C_O near the a-HfO2/a-InGa3Zn2O8 interface, at a depth of 0.1 Å in amorphous HfO2 from interface 1 | r2SCAN meta-GGA (remark: one site in one model; one charge is only metastable; the same calculation in HSE06 missed its lab check) | ε(-1/-2) − E_VBM, a-InGa3Zn2O8 2.18 eV
O-deficient site (V_O) with added N close to the a-Al2O3/a-InGa3Zn2O8 interface, at a depth of 1.2 Å in amorphous Al2O3 from interface 1 | TASK (remark: one site in one model; a metastable level in HSE06; the glass itself may hold the carrier; the same calculation in HSE06 missed its lab check) | ε(+2/+1) − E_VBM, a-InGa3Zn2O8 0.55 eV